DFT results

We ran DFT (r2SCAN) on La5RhGe2 [#55] and found that its electric field gradient Vzz at Rh is 12.9 ×10²¹ V/m², its electric field gradient asymmetry η at the rhodium nucleus is 0.76, its electric field gradient Vzz at Ge is -3.69 ×10²¹ V/m², its electric field gradient asymmetry η at the germanium nucleus is 0.81, its Ge NQCC (absolute value) is 17.5 MHz and its max. NQR freq. (Ge) is 2.75 MHz.
We ran DFT (r2SCAN) on pentatungsten trisilicide [#140] and found that its elastic tensor component C11 is 506 GPa, its elastic tensor component C12 is 210 GPa, its elastic tensor component C13 is 179 GPa, its elastic tensor component C33 is 454 GPa, its elastic tensor component C44 is 114 GPa and its elastic tensor component C66 is 161 GPa.
When RaNi4O8 [#166] is calculated with r2SCAN+U, the atomic volume is 14 Å3/atom.
When perovskite CrPuO3 is calculated with r2SCAN+U, the electron occupation of the 2p subshell per oxygen atom is 4.9 and the occupied O 2p band centre relative to the VBM is -4.65 eV.
When La2Au7Al3 [#10] is calculated with DFT (r2SCAN), the electric field gradient Vzz at La is 9.85 ×10²¹ V/m², the electric field gradient asymmetry η at the lanthanum nucleus is 0.19, the La NQCC (absolute value) is 49.1 MHz and the max. NQR freq. (La) is 10.5 MHz.
We ran DFT (r2SCAN) on CeUSbN2 [#107] and found that its N(EF) is 0.055 per eV per atom.
When omeiite (OsAs2) [Pnnm] is calculated with r2SCAN shifted to the HSE06 gap, the na(589 nm) is 4.82, the index of refraction along b at a wavelength of 589 nm is 4.67 and the refractive index along the c axis at 589 nm is 4.32.
We ran hybrid DFT (HSE06) on LaGdH2I4 [#187] and found that its theoretical smallest valence-to-conduction band separation at the same k-point is 3.76 eV and its bandgap calculated with spin–orbit coupling (SOC) is 3.40 eV.